DFT results

Q: What does r2SCAN give for LaCuMgS$_{3}$ (space group P2$_{1}$/m) (at T = 300 K)?
A: The median mean free path of heat carriers is 31 nm, the median v$_{g}$ of heat-carrying phonons is 2.6 km s⁻¹ and the thermal-conductivity-weighted median phonon lifetime is 10 ps.

Q: What does r2SCAN give for ordered AgGaTe$_{0.5}$S$_{1.5}$ (space group C2) (at T = 300 K)?
A: The median mean free path of heat carriers is 6.4 nm, the median v$_{g}$ of heat-carrying phonons is 1.5 km s⁻¹ and the thermal-conductivity-weighted median phonon lifetime is 4.6 ps.